We ran r²SCAN on a free-standing 2D crystal of VMoS2Se2 and found that its N(E) within ~0.2 eV of EF is 0.457 states/eV per atom. We ran rev-vdW-DF2 on SnGe3SSe3 (space group Pm) (at 2 GPa) and found that its longest Ge bond length in the first coordination shell is 2.643 Å and its relative change in volume ΔV/V0 is -5.488 %.